WF6 adsorbed at the a-Si3N4 surface with 4.3 nm⁻² NH2 and 4.3 nm⁻² NH, non-dissociative adsorption, θ = 0.86 nm⁻² by r²SCAN+rVV10 (remark: partly dissociated, with a bond stretched by over 18%; one small patch, and a learned potential made the glass; the surface is metastable, as it has a lower form) => shortest adsorbate–surface W–N distance 2.18 Å, shortest adsorbate–surface F–Si distance 1.81 Å, shortest N-H···F hydrogen bond length, from surface H to acceptor F 2.13 Å, largest change in W-F bond length on adsorption 0.427 Å